1. ordered Ba₀.₅Ca₀.₅ [P3̄m1]: PET-OMat-S (machine-learned potential) enthalpy of formation 0.06 eV per atom
2. ScNbO₄ [I4₁/amd]: DFT (PBEsol) enthalpy of formation -3.00 eV per atom